Task: estimate the r2SCAN+rVV10 with HSE06 band edges result for Rb2CaH4(001) (I4/mmm) deposited on Si(100) (Fd-3m).
Answer: band offset VBM(film) − VBM(substrate) -1.57 eV and band offset CBM(film) − CBM(substrate) 1.74 eV

Task: estimate the r2SCAN+rVV10 with HSE06 band edges result for In2O3(100) (Ia-3) deposited on GeO2(10-11) (P3_121).
Answer: band offset VBM(film) − VBM(substrate) 2.22 eV and band offset CBM(film) − CBM(substrate) -0.61 eV